Calculated properties

Task: estimate the r²SCAN result for tetragonal Cd3 Mg7 O10 (space group P4/mmm).
Answer: formation enthalpy -2.38 eV per atom

Task: estimate the r2SCAN+rVV10 result for hexagonal Ca2 Se1 Te1 (space group P6₃/mmc).
Answer: formation enthalpy -2.06 eV per atom

Task: estimate the r²SCAN result for HfGe2 (space group P-4m2).
Answer: formation enthalpy -0.39 eV per atom

Q: What does r2SCAN+rVV10 give for triclinic Cl2 Cs2 O3 Pt1 Te1 (space group P-1)?
A: The formation enthalpy is -1.39 eV per atom.

Task: estimate the r2SCAN+rVV10 result for rhombohedral Cs1 O8 Pa3 (space group R-3m).
Answer: formation enthalpy -3.64 eV per atom

Q: What does r2SCAN+rVV10 give for rhombohedral Pr3 Sb1 Se3 (space group R3c)?
A: The formation enthalpy is -1.98 eV per atom.

Task: estimate the r²SCAN result for orthorhombic P4 Rh4 U3 (space group Immm).
Answer: formation enthalpy -1.08 eV per atom

Q: What does r²SCAN give for triclinic Li1 Mo16 O56 Tc1 Zn6 (space group P1)?
A: The formation enthalpy is -1.96 eV per atom.

Q: What does r2SCAN+U+rVV10 give for tetragonal CuO (space group I4/mmm)?
A: The formation enthalpy is -0.73 eV per atom.
Experiment gives CuO (monoclinic, C2/c) a formation enthalpy of -157.3 kJ/mol.

Q: What does HSE06+D3 give for HgCdTeS (space group R3m)?
A: The formation enthalpy is -0.39 eV per atom.

Task: estimate the r²SCAN result for trigonal Ge4 Ir1 (space group P3₁21).
Answer: formation enthalpy -0.12 eV per atom

Task: estimate the r²SCAN result for orthorhombic Li10 Mg3 N10 Zn7 (space group Pmn2₁).
Answer: formation enthalpy -0.50 eV per atom

Q: What does r²SCAN give for trigonal Co3 Ni2 Te8 (space group P-3m1)?
A: The formation enthalpy is -0.16 eV per atom.

Q: What does r²SCAN give for rhombohedral C4 Re2 Ti3 (space group R-3m)?
A: The formation enthalpy is -0.61 eV per atom.

Q: What does HSE06 give for orthorhombic molybdenum(III) oxide (Mo₂O₃) (space group Pbcn)?
A: The formation enthalpy is -1.62 eV per atom.

Q: What does r2SCAN+rVV10 give for orthorhombic Al1 Ga2 S2 Se2 (space group Pnnm)?
A: The formation enthalpy is -0.85 eV per atom.

Task: estimate the r²SCAN result for Ti8O15 (space group Cmm2).
Answer: formation enthalpy -3.23 eV per atom
In the lab, Ti8O15 (P-1) shows a formation enthalpy of -7105 kJ/mol (298 K).

Task: estimate the r2SCAN+rVV10 result for rhombohedral Mn3 O18 Te3 Y2 (space group R-3c).
Answer: formation enthalpy -2.00 eV per atom

Task: estimate the r2SCANh result for tetragonal Ag1 Al2 Cu1 S4 (space group I-42m).
Answer: formation enthalpy -0.95 eV per atom

Task: estimate the r2SCAN+rVV10 result for rhombohedral Hg5 S1 Se4 (space group R3m).
Answer: formation enthalpy -0.22 eV per atom

Task: estimate the HSE06 result for triclinic Ca1 In15 O48 Si1 Y15 (space group P1).
Answer: formation enthalpy -2.63 eV per atom

Q: What does r²SCAN give for Ag2Nb2VO7F3 (space group P21)?
A: The formation enthalpy is -2.36 eV per atom.

Q: What does r2SCAN+U+rVV10 give for triclinic Ge2 I24 Mn13 (space group P1)?
A: The formation enthalpy is -0.73 eV per atom.

Q: What does PBEsol give for rhombohedral Ag1 Hg2 Pt2 (space group R-3m)?
A: The formation enthalpy is 0.08 eV per atom.